Task: estimate the r2SCAN result for Br substituting for F in elpasolite-type K2LiFeF6 (Fm-3m) (1 in 24).
Answer: net spin moment of the cell 20 μB and largest spin moment on one atom 4.162 μB

Task: estimate the PBEsol+D3(BJ) result for v_Sr× (site 1 of 2) in NaSr2LaS4 (P2/m) (calculated in a cell of 32 atoms) (remark: doubtful: the moment doesn't fit the electron count, so bands are partly filled on this k-mesh).
Answer: net spin moment of the cell 1.41 μB and largest spin moment on one atom 0.339 μB